[RPBE] Mo2Se2STe, atomically thin sheet (remark: doubtful: it includes the strain energy of another functional's geometry): mixing energy relative to isostructural Mo2S3Te and Mo2Se3Te sheets = 1.437 meV/atom
[DFT (r2SCAN)] Mo4Se5STe2, sheet: mixing energy relative to isostructural Mo2S3Te and Mo2Se3Te sheets = 1.558 meV/atom